Computed values

| formula | system | theory | remark | result |
|---|---|---|---|---|
| Al(C2H5)3* dissociating to Al(C2H5)2* + C2H5* on Al/Cu-terminated θ-CuAl2 (101) | - | rev-vdW-DF2 | this method missed its lab check; it probably has a faster way to split; no saddle, as the path falls straight to the products | barrier along the proposed path, relative to the adsorbed reactant 0.06 eV; apparent barrier along the proposed path, referenced to the gas-phase reactant -1.10 eV |
| reaction Ru(chd)(CO)3* → Ru(chd)(CO)2* + CO* on Ru(10-11) | chd: 1,3-cyclohexadiene | r2SCAN+rVV10//rev-vdW-DF2 | the same calculation in rev-vdW-DF2 missed its lab check; no saddle, as the path falls straight to the products | barrier along the proposed path, relative to the adsorbed reactant 0.29 eV; apparent barrier along the proposed path, referenced to the gas-phase reactant -4.93 eV |
| reaction Mo(CH2CHCH2)Cp(CO)2* → Mo(CH2CHCH2)Cp(CO)* + CO* on Mo(110) precovered with 11.4 H per nm² | surface cell area 1.75 nm² | r2SCAN+rVV10//rev-vdW-DF2 | the same calculation in rev-vdW-DF2 missed its lab check on clean surfaces' barriers; an adsorbed state may be short-lived; the barrier may be far too high, as the top wasn't joined to the reactant; no saddle, as the path falls straight to the products | barrier along the proposed path, relative to the adsorbed reactant 0.62 eV |
| the reaction MoF5* → MoF4* + F* on Si-terminated tetragonal MoSi2(112) precovered with 19.4 Mo per nm² | 1.24 nm² cell | r2SCAN+rVV10//rev-vdW-DF2 | the same calculation in rev-vdW-DF2 missed its lab check on clean surfaces' barriers; the surface itself rearranges; an adsorbed state may be short-lived; it may split as it lands; the barrier may be far too high, as the top wasn't joined to the reactant; no saddle, as the path falls straight to the products; further bonds break past the saddle | barrier along the proposed path, relative to the adsorbed reactant 0.43 eV |
| *SiCl2CH3 → *SiClCH3 + *Cl on the Si/Ti-terminated Ti5Si3(0001) facet | - | rev-vdW-DF2 | this method missed its lab check; the program warned about an electronic state; no saddle was found on the path | barrier along the proposed path, relative to the adsorbed reactant 0.64 eV |
| the reaction Al(CH3)2Cl* → Al(CH3)Cl* + CH3* on Al-terminated RuAl(100) precovered with 11.2 CO per nm² | 1.07 nm² cell | rev-vdW-DF2 | this method missed its lab check on clean surfaces' barriers; the layer rearranges into a higher form than its reference, and a lower one may exist; the barrier may be far too high, as the top wasn't joined to the reactant; no saddle, as the path falls straight to the products | barrier along the proposed path, relative to the adsorbed reactant 3.30 eV; apparent barrier along the proposed path, referenced to the gas-phase reactant 2.99 eV |
| the reaction HI* → H* + I* on Si-terminated CoSi2(111) | - | RPBE//rev-vdW-DF2 | probably too high; no saddle, as the path falls straight to the products | barrier along the proposed path, relative to the adsorbed reactant 0.18 eV; apparent barrier along the proposed path, referenced to the gas-phase reactant 0.24 eV |
| reaction AlH(Cp)* → AlH* + (Cp)* on Al-terminated NiAl(100) | - | rev-vdW-DF2 | this method missed its lab check; an adsorbate's ring lies on the surface, and has nearly left its metal; the barrier may be far too high, as the path may not begin at the reactant's lowest pose; no saddle, as the path falls straight to the products | barrier along the proposed path, relative to the adsorbed reactant 0.58 eV |
| reaction AlH3(N(CH3)3)* → AlH2(N(CH3)3)* + H* on Al-terminated Al3Ta(110) precovered with 17.9 Ta per nm² | surface cell area 1.4 nm² | r2SCAN+rVV10//rev-vdW-DF2 | the same calculation in rev-vdW-DF2 missed its lab check on clean surfaces' barriers; a bond is so stretched that an adsorbate may be little more than its pieces; an adsorbed state may be short-lived; it may split as it lands; no saddle, as the path falls straight to the products | barrier along the proposed path, relative to the adsorbed reactant 0.05 eV |
| the reaction Hf(HN(CH3)2)(N(CH3)2)2N* → Hf(N(CH3)2)2N* + HN(CH3)2* on Hf/N-terminated HfN(100) | - | RPBE//rev-vdW-DF2 | no saddle, and the path may rise further | barrier along the proposed path, relative to the adsorbed reactant 0.41 eV |
| reaction Sc(Me-amd)Cp2* → Sc(Me-amd)(Cp)* + (Cp)* on Al/Sc-terminated Al3Sc(111) precovered with 6.9 H per nm² | 2.03 nm² cell, Me-amd: N,N'-dimethylacetamidinate | rev-vdW-DF2 | this method missed its lab check on clean surfaces' barriers; the search may have missed a lower arrangement of the layer; the barrier may be far too high, as the top wasn't joined to the reactant; no saddle, as the path falls straight to the products | barrier along the proposed path, relative to the adsorbed reactant 0.65 eV |
| dissociation of adsorbed AlCl4 into AlCl3* and Cl* on Al-terminated ZrAl3(110) (D0₂₃ structure) | - | rev-vdW-DF2 | this method missed its lab check; no saddle was found on the path | barrier along the proposed path, relative to the adsorbed reactant 0.00 eV |